First-principles data

a-SiO2 with a free-OH surface coverage of 1.4 groups/nm², etch step (*O)Si(OH)3 + H2O(g) → *OH + Si(OH)4(g) (H2O breaking the last Si-O back bond; once the site has reacted with 2 H2O), Si site with initial Si-O bond lengths of 1.62, 1.63, 1.63 and 1.64 Å, cleavage of the 1.64 Å bond, 1.45 nm² surface cell by r2SCAN+rVV10 (remark: one patch of a glass that a learned potential made; one site of one small amorphous model; the surface is metastable, as it has a lower form; charges from the smooth valence density) → Bader charge of the reacting Si atom at the transition state 3.22 e, Bader charge of the reacting H atom at the transition state 0.70 e